DFT results

Zr3Sn2N2 (space group R-3m); DFT-r2SCAN; net moment: 0.00 μB per atom
SrLaAlVO6 (space group I-4, no. 82); r2SCAN+U; net moment: 0.00 μB per atom
HgSb2 (mercury antimonide) (space group P-3m1, no. 164); r2SCAN+rVV10; net moment: 0.00 μB per atom
Ti4GaN2 (titanium gallium nitride) (space group Cmcm, no. 63); DFT-r2SCAN; net moment: 0.00 μB per atom
Ag2HgGeSe3S (space group Cm, no. 8); r2SCAN+rVV10; net moment: 0.00 μB per atom
NaCaHO (space group P4/nmm, no. 129); r2SCAN+rVV10; net moment: 0.00 μB per atom
Ti5N6 (titanium nitride) (space group Cmc21, no. 36); DFT-r2SCAN; net moment: 0.00 μB per atom
CaGeSiO5 (space group C2/c, no. 15); DFT-r2SCAN; net moment: 0.00 μB per atom
A-type neodymia; r2SCAN0 (remark: 4f moments left out); net moment: 0.00 μB per atom
CuTh2Nb3O12 (copper thorium niobium oxide) (space group C2/c, no. 15); DFT-r2SCAN; net moment: 0.00 μB per atom
CaMg4S5 (calcium magnesium sulfide) (space group R3m, no. 160); HSE06+D3; net moment: 0.00 μB per atom
Lu2Sn2S5 (space group P-3m1); HSE06+D3; net moment: 0.00 μB per atom
La4Ni3IrAl4 (space group Pm); r2SCAN+rVV10; net moment: 0.00 μB per atom
CsC4 (cesium carbide) (space group R-3m, no. 166); r2SCAN+rVV10; net moment: 0.00 μB per atom
MoB2S4 (space group R3, no. 146); r2SCAN+rVV10; net moment: 0.00 μB per atom
Zr8O2N7 (space group R-3m, no. 166); DFT-r2SCAN; net moment: 0.00 μB per atom
Ba-Sc-Ir-Cu compound Ba2Sc8Ir5Cu3 (space group I4/mmm, no. 139); DFT-r2SCAN; net moment: 0.00 μB per atom
Cs2TiCl4 (cesium titanium chloride) (space group C2/c, no. 15); r2SCAN+U; net moment: 0.00 μB per atom
TiTaC (titanium tantalum carbide) (space group P-1, no. 2); DFT-PBEsol; net moment: 0.00 μB per atom
ZnAl2SiN4 (space group Pmn21, no. 31); DFT-HSE06; net moment: 0.00 μB per atom
HfP2S6 (space group P42/m, no. 84); r2SCAN+rVV10; net moment: 0.00 μB per atom
Y4SbTe4 (space group I4/m, no. 87); DFT-r2SCAN; net moment: 0.00 μB per atom
Rh (metallic rhodium) (space group C2/m, no. 12); DFT-r2SCAN; net moment: 0.00 μB per atom
Re8Te8Se8AtCl31 (space group P1, no. 1); HSE06+D3; net moment: 0.00 μB per atom
Ca2Y3O2N2H (space group I4/mmm, no. 139); r2SCAN+rVV10; net moment: 0.00 μB per atom
In2Al2SbAs3 (space group C2, no. 5); r2SCAN+rVV10; net moment: 0.00 μB per atom
Sc4ZrN5 (scandium zirconium nitride) (space group I4/mmm, no. 139); DFT-r2SCAN; net moment: 0.00 μB per atom
LaPd2Ge2 (lanthanum palladium germanide) (space group I4/mmm, no. 139); DFT-r2SCAN; net moment: 0.00 μB per atom
KGaSi2Te6 (space group I4/mcm, no. 140); DFT-PBEsol; net moment: 0.00 μB per atom
Pb2PtSn3O12 (lead platinum tin oxide) (space group Cmmm, no. 65); r2SCAN+rVV10; net moment: 0.00 μB per atom
Ni5Nb3O12 (nickel niobium oxide) (space group R3, no. 146); DFT-r2SCAN; net moment: 0.25 μB per atom
HgZn3Te4 (space group Pmn21); r2SCAN+rVV10; net moment: 0.00 μB per atom